DFT results

compound & symmetry & system & functional & remark & γ_surf [J/m²] \\
\hline
CaBi2O4 & C2/m & (001) surface, 18.3 Å film & DFT-HSE06 & - & 0.19 \\
β-lead(IV) oxide & P4_2/mnm, #136 & (001) surface plane, d_slab = 6.8 Å & DFT-r2SCAN & - & 1.26 \\
Au2Ag3Zn6 & C2/m & (100) surface, 6.2 Å film & DFT-r2SCAN & - & 0.77 \\
Rb2VCl3F & Immm & (100) surface, 8.4 Å film & DFT-PBEsol & not the ground state & 0.30 \\
VWTaC3 & P3m1, #156 & (11-20) surface plane, d_slab = 9.2 Å & r²SCAN+SOC & - & 2.79 \\
RaAgPoF & P4/nmm, #129 & (100) surface plane, d_slab = 7.0 Å & DFT-PBEsol & - & 0.41 \\
IrZn8 & I4/mmm, #139 & (100) surface plane, d_slab = 4.1 Å & DFT-HSE06 & doubtful: it includes the strain energy of another functional's geometry & 0.91 \\
Mo2BC & Cmcm & (001) surface, 9.1 Å film & r²SCAN+SOC & doubtful: it includes the strain energy of another functional's geometry & 3.07 \\
MgPdAuZn & F-43m, #216 & (110) surface plane, d_slab = 6.6 Å & PET-OMat-S (machine-learned potential) & - & 0.86 \\
La4RuIr & Cmmm, #65 & (100) surface plane, d_slab = 9.4 Å & DFT-HSE06 & doubtful: it includes the strain energy of another functional's geometry & 0.69 \\
Co2Pt2Ni3 & C2/m, #12 & (100) surface plane, d_slab = 8.0 Å & DFT-r2SCAN & - & 2.44 \\
Ti2VSi2Ge & Cmmm & (100) surface, 10.6 Å film & PET-OMat-S (machine-learned potential) & - & 1.43 \\
BaAuZn2Si & I4mm, #107 & (100) surface plane, d_slab = 6.6 Å & PET-OMat-S (machine-learned potential) & - & 0.65 \\
Hf2Zr3Rh3 & Immm, #71 & (100) surface plane, d_slab = 8.5 Å & PET-MAD-S 1.6 (machine-learned potential) & - & 2.29 \\
Y4Sc3 & I4/mmm & (110) surface, 12.1 Å film & DFT-PBEsol & - & 1.10 \\
RhAl3 & P6_3/mmc, #194 & (11-20) surface plane, d_slab = 6.4 Å & MS0 & doubtful: it includes the strain energy of another functional's geometry & 1.41 \\
TaCu2Zn3 & P4/mmm, #123 & (110) surface plane, d_slab = 4.0 Å & PET-MAD-S 1.6 (machine-learned potential) & - & 1.68 \\
Ca5Mg & P4/mmm & (110) surface, 5.6 Å film & DFT-r2SCAN & - & 0.52 \\
CoPt2Ni & P4/mmm & (110) surface, 7.5 Å film & EAM (force field) & - & 2.52 \\
Nb2O2F3 & C2/c, #15 & (001) surface plane, d_slab = 8.1 Å & DFT-HSE06 & doubtful: it includes the strain energy of another functional's geometry & 0.99 \\
GaAl4Sb5 & I-4m2, #119 & (100) surface plane, d_slab = 4.4 Å & DFT-HSE06 & - & 0.50 \\
KCNSe & P2_1/c, #14 & (010) surface plane, d_slab = 3.7 Å & r²SCAN+D3(BJ)-ATM & - & 0.20 \\
Ti2Ni & I4/mcm, #140 & (100) surface plane, d_slab = 11.9 Å & MEAM (force field) & - & 3.27 \\
MgZr2 & C2/m, #12 & (10-11) surface plane, d_slab = 13.7 Å & DFT-PBEsol & - & 1.41 \\